Calculated properties

* NaCl (space group R3m): GGA-PBEsol bulk modulus 17 GPa [measured: NaCl (Fm-3m): bulk modulus = 25.3 GPa (300 K, adiabatic)]
* MgCo4Ga3 (space group P4/mmm): rVV10 bulk modulus 152 GPa
* SnSi₇C₂ (space group #8): MACE-MPA-0 (machine-learned potential) bulk modulus 88 GPa
* Y₂AuCd (space group #225): GGA-PBEsol bulk modulus 79 GPa
* Hg₃Mg₅S₇Se (space group #156): PET-MAD-S 1.6 (machine-learned potential) bulk modulus 55 GPa
* Ta₂PdPtGe₂ (space group #26): MACE-MPA-0 (machine-learned potential) bulk modulus 200 GPa
* Ba2ZnWO6 (space group Fm-3m): PET-OMAD-S (machine-learned potential) bulk modulus 135 GPa
* cubic perovskite BaRuO₃ (space group #221), external pressure of 12 GPa: GGA-PBEsol (remark: doubtful) bulk modulus 238 GPa